MoNbSe$_3$Te in P3m1, trigonal was studied in rev-vdW-DF2 (remark: doubtful: the average over energy may be far from the value at the Fermi level itself, and can even change the other way), where its DOS near E$_F$ (about ±0.4 eV) equals 0.474 states/eV per atom. The (010) surface of Ag2InSn in P21/m (9.8 Å film) was studied in PET-OMat-S (machine-learned potential), where its surface energy σ equals 0.4 J m-2. The (010) surface plane of niobium diantimonide in C2/m, monoclinic (7.2 Å thick) was studied in PET-OMAD-S (machine-learned potential), where its surface energy σ equals 1.3 J m-2. alpha-nickel(II) sulfide in P6$_3$/mmc, hexagonal was studied in LDA (remark: doubtful: it includes the strain energy of another functional's geometry), where its E$_f$ equals -0.5 eV per atom. In experiments on NiS (P63/mmc), the formation enthalpy is -92.8 kJ/mol (NiAs type, 298 K). Within MACE-MPA-0 (machine-learned potential), AlBP$_2$ in P-4m2, tetragonal is found to have an atomic volume of 16 Å³ per atom. GeSi$_6$Sn$_5$ in Cm, monoclinic was studied in PBEsol, where its average distance from Ge to its 4 nearest neighbors equals 2.545 Å and its average distance from Sn to its 4 nearest neighbors equals 2.635 Å. Within HSE06@PBE, Al$_3$As$_3$Ga$_2$InP$_3$ in Cm, monoclinic is found to have a calculated energy band gap of 2.1 eV. Li2ScBiS4 in C2/m was studied in LDA (remark: doubtful: it includes the strain energy of another functional's geometry), where its E$_f$ equals -1.5 eV per atom. Within PBE+D3, a neutral vacant N site (VN) (next to 3 Ga and 1 Si) in Ga$_6$N$_8$SiZn in P-42m, tetragonal (32 atoms per supercell) (remark: doubtful) is found to have a total magnetization of the cell of 0.359 μ_B and a max. atomic spin moment m$_s$ of 0.076 μ_B. Within PBE+D2, a two-dimensional structure of Sb$_2$SnTe$_4$ in R-3m, rhombohedral (thickness of 2 layers) is found to have an E$_{vac}$ − E$_{CBM}$ of 4.3 eV. Al$_4$PSb$_3$ in I-42m, tetragonal was studied in PBE+D3(BJ), where its calculated energy band gap equals 1.1 eV. A two-dimensional structure of In$_4$SSe$_3$ in Cm, monoclinic (thickness of 2 layers) was studied in PBEsol+D3(BJ) (remark: doubtful), where its IP equals 5.8 eV. Within PBE, neutral antisite vanadium on the Bi sublattice (site 2 of 2) in AsBi$_2$O$_8$V in C2, monoclinic (24-atom cell, chemical potentials of the pure elements) is found to have a defect formation enthalpy ΔH$_f$ of -0.3 eV. Within GW (G0W0 from PBEsol), nordenskiöldine (B$_2$CaO$_6$Sn) is found to have a calculated energy band gap of 6.3 eV. A two-dimensional structure of Br$_5$CdClTi was studied in AM05, where its IP equals 7.0 eV. AlB$_6$InN$_4$P$_4$ in Pm, monoclinic was studied in PBE+D3(BJ) (remark: doubtful: the cell and its end members may not have kept one structure), where its InB$_3$N$_2$P$_2$–AlB$_3$N$_2$P$_2$ mixing energy (P21/m endmembers as reference) equals 13.89 meV atom⁻¹.